| crystal | space group | system | method | remark | result |
|---|---|---|---|---|---|
| C | Fd-3m | Ge migration by the interstitial mechanism, path: the lowest for long-range travel, charge 0 | HSE06 hybrid DFT | a change of spin could lower the barrier; the same calculation in r2SCAN missed its lab check | migration volume ΔVm = ∂Em/∂P 1.1 Å³; biaxial strain sensitivity of the activation energy for migration, (001) plane, tension positive, signed minimum over orientations -376 meV/%; dE_m/dε for in-plane biaxial strain, (001) plane (ε > 0 in tension, max. over orientations) 234 meV/%; minimum strain derivative of the migration barrier over orientations, uniaxial stress along [110] (tensile strain positive) -358 meV/%; highest change in migration barrier per unit tensile strain over all orientations, uniaxial stress along [110] 314 meV/% |
| HfZrO4 | Pc | Si migration by the interstitial mechanism, an ordered alloy, path: the lowest for long-range travel along one line, charge +4 | GGA-PBEsol | a rival form or path lies close; not checked against measurements | migration volume ΔVm = ∂Em/∂P -2.3 Å³; rate of change of the diffusion barrier with equibiaxial tensile strain in the (001) plane 100 meV/%; strain sensitivity of the diffusion (migration) barrier, ∂Em/∂ε, uniaxial stress along [100], tension positive 41 meV/% |
| baddeleyite-type hafnium(IV) oxide | - | diffusion of interstitial Ag, path: the lowest for long-range travel within one plane, charge +2 | GGA-PBEsol | a rival form or path lies close; not checked against measurements | migration volume ΔVm = ∂Em/∂P 5.0 Å³ |
| beta-gallium sesquioxide | - | diffusion of interstitial S, path: the lowest for long-range travel along one line, charge 0 | GGA-PBEsol | a rival form or path lies close; not checked against measurements | migration volume ΔVm = ∂Em/∂P -3.0 Å³; rate of change of the diffusion barrier with equibiaxial tensile strain in the (001) plane 93 meV/%; strain sensitivity of the diffusion (migration) barrier, ∂Em/∂ε, uniaxial stress along [100], tension positive 10 meV/% |
| monoclinic zirconium(IV) oxide | P21/c | diffusion of interstitial Hf, path: the lowest for long-range travel along one line, charge +4 | GGA-PBEsol | a rival form or path lies close; not checked against measurements | migration volume ΔVm = ∂Em/∂P 11.2 Å³; rate of change of the diffusion barrier with equibiaxial tensile strain in the (001) plane 76 meV/%; strain sensitivity of the diffusion (migration) barrier, ∂Em/∂ε, uniaxial stress along [100], tension positive -88 meV/% |
| zinc-blende gallium monoarsenide | - | diffusion of Ga-site Si via Ga vacancies, path: the lowest for long-range travel, charge -2 | r2SCAN meta-GGA | this method missed its lab check | migration volume ΔVm = ∂Em/∂P -0.8 Å³; biaxial strain sensitivity of the activation energy for migration, (001) plane, tension positive, signed minimum over orientations -48 meV/%; dE_m/dε for in-plane biaxial strain, (001) plane (ε > 0 in tension, max. over orientations) 108 meV/%; minimum strain derivative of the migration barrier over orientations, uniaxial stress along [110] (tensile strain positive) -28 meV/%; highest change in migration barrier per unit tensile strain over all orientations, uniaxial stress along [110] 59 meV/% |
| wurtzite gallium mononitride | P63mc | diffusion of interstitial As, path: the lowest for long-range travel within one plane, charge +3 | r2SCAN meta-GGA | a rival form or path lies close; not checked against measurements | migration volume ΔVm = ∂Em/∂P 0.5 Å³; rate of change of the diffusion barrier with equibiaxial tensile strain in the (001) plane -193 meV/%; minimum strain derivative of the migration barrier over orientations, uniaxial stress along [100] (tensile strain positive) -127 meV/%; highest change in migration barrier per unit tensile strain over all orientations, uniaxial stress along [100] -26 meV/% |
| rock-salt titanium(III) nitride | Fm-3m | diffusion of N-site As via N vacancies, path: the lowest for long-range travel | GGA-PBEsol | a rival form or path lies close; not checked against measurements | migration volume ΔVm = ∂Em/∂P 6.5 Å³; biaxial strain sensitivity of the activation energy for migration, (001) plane, tension positive, signed minimum over orientations -285 meV/%; dE_m/dε for in-plane biaxial strain, (001) plane (ε > 0 in tension, max. over orientations) -148 meV/%; minimum strain derivative of the migration barrier over orientations, uniaxial stress along [100] (tensile strain positive) -119 meV/%; highest change in migration barrier per unit tensile strain over all orientations, uniaxial stress along [100] -5 meV/% |
| zinc-blende SiGe | F-43m | diffusion of interstitial Au, an ordered alloy, path: the lowest for long-range travel, charge +1 | r2SCAN meta-GGA | a rival form or path lies close; not checked against measurements | migration volume ΔVm = ∂Em/∂P -3.1 Å³; biaxial strain sensitivity of the activation energy for migration, (001) plane, tension positive, signed minimum over orientations 21 meV/%; dE_m/dε for in-plane biaxial strain, (001) plane (ε > 0 in tension, max. over orientations) 22 meV/%; minimum strain derivative of the migration barrier over orientations, uniaxial stress along [110] (tensile strain positive) -8 meV/%; highest change in migration barrier per unit tensile strain over all orientations, uniaxial stress along [110] 30 meV/% |
| cubic boron nitride | - | diffusion of interstitial Ru, path: the lowest for long-range travel, charge +1 | r2SCAN meta-GGA | a rival form or path lies close; not checked against measurements | migration volume ΔVm = ∂Em/∂P -1.6 Å³; biaxial strain sensitivity of the activation energy for migration, (001) plane, tension positive, signed minimum over orientations 20 meV/%; dE_m/dε for in-plane biaxial strain, (001) plane (ε > 0 in tension, max. over orientations) 114 meV/%; minimum strain derivative of the migration barrier over orientations, uniaxial stress along [110] (tensile strain positive) -126 meV/%; highest change in migration barrier per unit tensile strain over all orientations, uniaxial stress along [110] 174 meV/% |
| 4H-carborundum | - | diffusion of interstitial Zn, path: the lowest for long-range travel within one plane, charge 0 | HSE06 hybrid DFT | a rival form or path lies close; not checked against measurements | migration volume ΔVm = ∂Em/∂P -0.6 Å³; rate of change of the diffusion barrier with equibiaxial tensile strain in the (001) plane 73 meV/%; minimum strain derivative of the migration barrier over orientations, uniaxial stress along [100] (tensile strain positive) 17 meV/%; highest change in migration barrier per unit tensile strain over all orientations, uniaxial stress along [100] 53 meV/% |
| hexagonal close-packed elemental ruthenium | - | diffusion of Ru-site Pt via Ru vacancies, path: the lowest for long-range travel within one plane | r2SCAN meta-GGA | a rival form or path lies close; the same calculation in PBEsol missed its lab check | migration volume ΔVm = ∂Em/∂P 2.9 Å³; rate of change of the diffusion barrier with equibiaxial tensile strain in the (001) plane -87 meV/%; minimum strain derivative of the migration barrier over orientations, uniaxial stress along [100] (tensile strain positive) -59 meV/%; highest change in migration barrier per unit tensile strain over all orientations, uniaxial stress along [100] 23 meV/% |
| diamond cubic Si | Fd-3m | Li migration by the interstitial mechanism, path: the lowest for long-range travel, charge +1 | HSE06 hybrid DFT | the same calculation in r2SCAN missed its lab check | migration volume ΔVm = ∂Em/∂P 2.7 Å³; rate of change of the diffusion barrier with equibiaxial tensile strain in the (001) plane -21 meV/%; minimum strain derivative of the migration barrier over orientations, uniaxial stress along [110] (tensile strain positive) -22 meV/%; highest change in migration barrier per unit tensile strain over all orientations, uniaxial stress along [110] 3 meV/% |
| wurtzite zinc monoxide | P63mc | diffusion of Zn-site Li via Zn vacancies, path: the lowest for long-range travel within one plane, charge -3 | r2SCAN meta-GGA | the pair may not be bound; a rival form or path lies close; a loosely converged saddle; not checked against measurements | migration volume ΔVm = ∂Em/∂P -4.3 Å³; rate of change of the diffusion barrier with equibiaxial tensile strain in the (001) plane 63 meV/%; minimum strain derivative of the migration barrier over orientations, uniaxial stress along [100] (tensile strain positive) -19 meV/%; highest change in migration barrier per unit tensile strain over all orientations, uniaxial stress along [100] 69 meV/% |